First-principles data

cubic Ir3Pt (space group Pm-3m)
functional: rVV10
isotropic Poisson ratio (VRH): 0.278
polycrystalline longitudinal sound velocity: 4.872 km/s
aggregate shear-wave velocity V_S: 2.701 km/s
Debye temperature from elastic constants: 360.4 K